DFT-PBE predicts that K2Na2Pb2P3N (space group Fmm2) has a V/N of 29.5 Å^3/atom.
WC gives substitutional selenium on the chlorine site in rocksalt cesium chloride (space group Fm-3m) (1 out of 16) a total spin magnetic moment of the cell of 1 Bohr magnetons and a maximum atom-resolved spin moment of 0.877 Bohr magnetons.